Computed values

S on O's site in β-Ga2O3 (C2/m) (charge +1, spin 1/2, on the O site with 3 Ga at a mean 1.91 Å, about C1 symmetry, nucleus: Ga with 6 O at 1.92 to 2.06 Å, 3.25 Å from the atom with the most spin) was studied in PBEsol on HSE06 geometries (remark: this charge is never the stable one), where its nuclear quadrupole coupling constant (NQCC) of gallium-69 equals 7.88 MHz and its net spin within the atom's Voronoi cell equals -0.002 electrons.